Simulation summary

Within r²SCAN, Eu$_2$(C$_2$O$_4$)(HPO$_3$)$_2$·4H$_2$O (#2) is found to have a magnetisation μ$_{0M}$ of 0.43 T.
Within r2SCAN+U+rVV10, MnCsGe$_2$Br$_8$ (#2) is found to have a magnetisation μ$_{0M}$ of 0.12 T.
Co$_3$Cr$_4$Y$_2$C$_3$ (#15) was studied in r²SCAN, where its magnetisation μ$_{0M}$ equals 0.85 T and its spin polarization P at the Fermi energy equals 7 %.
Within r²SCAN, FeNi3Pd (P-1) is found to have a magnetisation μ$_{0M}$ of 1.10 T and a spin polarization P at the Fermi energy of -59 %.
Within r²SCAN, Sn$_4$NbTa (#140) is found to have a magnetisation μ$_{0M}$ of 0.026 T and a spin polarization P at the Fermi energy of 31 %.
Within r²SCAN, Mn$_6$CrP$_4$ (#187) is found to have a magnetisation μ$_{0M}$ of 1.56 T and a spin polarization P at the Fermi energy of -12 %.
Zn$_2$PdLa$_3$ (#123) was studied in r²SCAN, where its magnetisation μ$_{0M}$ equals 0.012 T and its spin polarization P at the Fermi energy equals -7 %.
Within r²SCAN, AuEu$_3$O$_6$ (#2) is found to have a magnetisation μ$_{0M}$ of 1.47 T.